Computed values

| compound | symmetry | system | theory | remark | result |
|---|---|---|---|---|---|
| In₂Sc₃N₅ | - | slab model of the (100) surface, film thickness ~9 Å, {211}-oriented with respect to the parent cubic axes, Al in place of the outermost Sc | DFT (PBEsol) | - | mean distance to the nearest neighbour 2.021 Å; height between the outermost atoms 8.167 Å; distance from a replaced site to the nearest atom of the rest of the film 1.838 Å |
| Li₂ClBr | P3m1 | (112̄0) face, slab thickness = 16.0 Å | DFT (PBEsol) | doubtful | mean distance to the nearest neighbour 2.362 Å; distance between the film's outermost nuclei 14.52 Å; shortest distance between two atoms 2.254 Å |
| WMoSe4 | Pmma | sheet, 2 layers | PBE+D3(BJ) | - | mean distance to the nearest neighbour 2.531 Å; height between the outermost atoms 9.753 Å; mean spacing of the layers 6.392 Å |
| NiZrSi₂ | Pmn2₁ | (100) face, slab thickness = 5.8 Å | DFT (PBE) | - | mean distance to the nearest neighbour 2.452 Å; distance between the film's outermost nuclei 4.158 Å; shortest distance between two atoms 2.305 Å |
| Ru₂GeSi | P2₁ | (100) face, slab thickness = 9.5 Å | DFT (PBEsol) | - | mean distance to the nearest neighbour 2.432 Å; distance between the film's outermost nuclei 8.049 Å; shortest distance between two atoms 2.375 Å |
| InGaAlAs3 | P3m1 | (11-20) surface, 6.2 Å film | r2SCAN meta-GGA | - | mean distance to the nearest neighbour 2.470 Å; distance between the film's outermost nuclei 4.864 Å; shortest distance between two atoms 2.420 Å |
| NbSiAs | P4/nmm | (100) face, slab thickness = 7.0 Å | DFT (PBE) | - | mean distance to the nearest neighbour 2.578 Å; distance between the film's outermost nuclei 5.223 Å; shortest distance between two atoms 2.449 Å |
| InCu₂AlO₄ | P3̄m1 | (112̄0) face, slab thickness = 6.2 Å | DFT (PBE) | - | mean distance to the nearest neighbour 1.867 Å; distance between the film's outermost nuclei 5.195 Å; shortest distance between two atoms 1.818 Å |
| TiGeSi | C2/c | (001) face, slab thickness = 6.5 Å | DFT (PBEsol) | - | mean distance to the nearest neighbour 2.569 Å; distance between the film's outermost nuclei 4.656 Å; shortest distance between two atoms 2.482 Å |
| Cu₂As | P4/nmm | (100) face, slab thickness = 7.5 Å | r2SCAN meta-GGA | - | mean distance to the nearest neighbour 2.406 Å; distance between the film's outermost nuclei 6.120 Å; shortest distance between two atoms 2.367 Å |
| AgIn | C2/m | (100) surface, 12.0 Å film | DFT (PBE) | - | mean distance to the nearest neighbour 2.966 Å; distance between the film's outermost nuclei 10.49 Å; shortest distance between two atoms 2.889 Å |
| Mn₂SeTe | R3m | (112̄0) face, slab thickness = 8.5 Å | DFT (PBEsol) | not the ground state | mean distance to the nearest neighbour 2.520 Å; distance between the film's outermost nuclei 7.162 Å; shortest distance between two atoms 2.448 Å |